Computed values

| Formula | Symmetry | Functional | Remark | Result |
|---|---|---|---|---|
| CoSb2O3Br2 | P-1 | r²SCAN+U+rVV10 | - | second-order elastic constant C45 0.8 GPa; second-order elastic constant C46 0.1 GPa; second-order elastic constant C56 0.9 GPa |
| YMnAlS4 | Imma | r2SCAN | - | nearest-neighbour Al–S distance 2.29 Å; nearest-neighbour Mn–S distance 2.61 Å; nearest-neighbour Y–S distance 2.70 Å |
| Sr2Mg15Zn2 | R-3m | r2SCAN | - | formation enthalpy -0.02 eV per atom |
| NpAu2Si2 | I4/mmm | r2SCAN | - | imaginary part of the dielectric constant due to interband transitions at 0.5 eV 31; imaginary part of the dielectric constant due to interband transitions at 0.75 eV 30; imaginary part of the dielectric constant due to interband transitions at 1 eV 34; imaginary part of the dielectric constant due to interband transitions at 1.25 eV 28; imaginary part of the dielectric constant due to interband transitions at 1.5 eV 23; imaginary part of the dielectric constant due to interband transitions at 2 eV 18 |
| CuFeCrS4 | P4_122 | r2SCAN | - | electric field gradient Vzz at Cr 0.48 ×10²¹ V/m²; chromium electric field gradient (EFG) asymmetry parameter 0.06; Cr quadrupolar coupling magnitude 1.75 MHz; position of the highest-frequency peak in the chromium NQR spectrum 0.878 MHz |
| Hf2TiPtN | P4/mmm | r2SCAN | - | nearest-neighbour Ti–N distance 2.05 Å; nearest-neighbour Hf–N distance 2.18 Å; nearest-neighbour Hf–Pt distance 2.99 Å |
| C11H5F4NO | P-1 | r²SCAN+rVV10 | - | second-order elastic constant C44 16.9 GPa; second-order elastic constant C55 6.9 GPa; second-order elastic constant C66 9.5 GPa; second-order elastic constant C14 -0.9 GPa; second-order elastic constant C15 3.3 GPa; second-order elastic constant C16 1.3 GPa |
| Sr4N2Se | Cmcm | r2SCAN | - | N 2p PDOS per atom integrated over occupied states 4.8; mean energy of the filled nitrogen 2p states measured from the valence band edge -0.65 eV; Se 4p PDOS per atom integrated over occupied states 5.4; mean energy of the filled selenium 4p states measured from the valence band edge -2.95 eV |
| CsLuNb6Cl18 | P-31c | r2SCAN | - | Cs 5p PDOS per atom integrated over occupied states 6.0; mean energy of the filled cesium 5p states measured from the valence band edge -8.91 eV; Lu 5d PDOS per atom integrated over occupied states 1.6; Lu 4f PDOS per atom integrated over occupied states 14; mean energy of the filled lutetium 4f states measured from the valence band edge -5.50 eV; Nb 4d PDOS per atom integrated over occupied states 3.8 |
| CsNaTeCl6 | P312 | HSE06 | - | computed minimum direct band gap 3.99 eV; computed band-gap energy (incl. SOC) 3.55 eV; computed Eg^dir (with SOC) 3.61 eV |
| Fr2MoF6 | I4/mmm | r²SCAN+U shifted to the HSE06 gap | - | real part of the refractive index at 589 nm with the electric field perpendicular to c 1.59; index of refraction for c-polarized light (589 nm) 1.56 |
| ZrNbGe | I4/mmm | r2SCAN | - | Ge 4p PDOS per atom integrated over occupied states 3.0; germanium 4p band centre (filled states only, Fermi level at zero) -2.94 eV |
| YSc2 | Cmcm | r2SCAN | - | Sc–Sc nearest-neighbor distance 3.38 Å; nearest-neighbour Y–Sc distance 3.38 Å |
| SrCoAs2 | Cmcm | r2SCAN | With all its spins parallel, the crystal lies 9.9 meV per spin above this order in r2SCAN, which is far less than in the model. So its spins don't follow the model, and none of these values can be relied on | Weiss temperature -227 K |
| LaScGeO5 | C2/c | HSE06 | - | computed band gap 5.68 eV |
| RhPdSn2 | Pmc2_1 | r2SCAN | - | mean Rh Bader volume 19.1 Å3; mean Pd Bader volume 19.4 Å3; mean Sn Bader volume 18.8 Å3 |
| Ti3PtN | Pm-3m | r2SCAN | - | volume per atom 13.6 Å3/atom |
| Mg3PdAg2 | P-3m1 | r2SCAN | - | ħω_p (intraband, unscreened) 8.00 eV; minimum unscreened plasma energy over polarizations 7.85 eV; lowest plasmon energy ħω_pl 7.87 eV; negative of the ratio of the real to the imaginary part of the permittivity at 633 nm 1.7; solar absorptance αs (opaque) 18 %; light transmittance τv of a 10 nm layer 37 % |
| elpasolite cesium silver bismuth bromide | - | r²SCAN+rVV10 | - | mean net atomic charge of Cs from Bader analysis 0.88 e; mean net atomic charge of Ag from Bader analysis 0.56 e; mean net atomic charge of Bi from Bader analysis 1.48 e; mean net atomic charge of Br from Bader analysis -0.63 e |
| Zr5Fe2 | C2/c | r2SCAN | - | highest spin moment in any atom-centred sphere 0.94 Bohr magnetons; energy of the lowest competing magnetic order relative to the lowest altermagnetic order -2.4 meV per magnetic atom |
| Ba2SeO5 | I4mm | r2SCAN | - | E above hull 28 meV atom⁻¹; cohesive energy of the solid 4.67 eV per atom; density 5.25 g/cm^3 |
| Mg4Ga5 | C2/m | r2SCAN | - | second-order elastic constant C44 23.9 GPa; second-order elastic constant C55 25.6 GPa; second-order elastic constant C66 21.9 GPa; second-order elastic constant C15 -5.1 GPa; second-order elastic constant C25 8.9 GPa; second-order elastic constant C35 4.5 GPa |
| C9H16N2O6 | Cc | r²SCAN+rVV10 | - | electron effective mass along an axis tilted 4 degrees from [101] 2.8 m_e; me* at 24° from a 4.6 m_e |
| CsNiHfS3 | P-1 | r2SCAN | - | VB1–VB2 splitting in the spin channel of the VBM 0.06 eV |